Simulation summary

| Crystal | Space group | System | Theory | Remark | Result | experimental value |
|---|---|---|---|---|---|---|
| orthorhombic titanium(IV) oxide | No. 62 | - | DFT (PBE) | without LO-TO splitting | top optical phonon 982 cm-1 | TiO2 (rutile, P42/mnm): highest zone-centre phonon = 826 cm⁻¹ (Raman-active B2g mode) |
| tetragonal lanthanum orthotantalate | No. 115 | fixed LuTaO4 cell | DFT (PBE) | - | mean distance to the nearest neighbour 2.140 Å; mean distance from the La site to its 4 nearest neighbours 2.290 Å | - |
| tetragonal Cs1 F6 Na1 Rb1 Sc1 | No. 131 | - | rev-vdW-DF2 | - | volume 16.9 Å³/atom | - |
| Zr5C2N3 | I4/mmm | - | DFT (PBEsol) | - | density of states within about 0.2 eV of the Fermi level 0.269 states/eV per atom | - |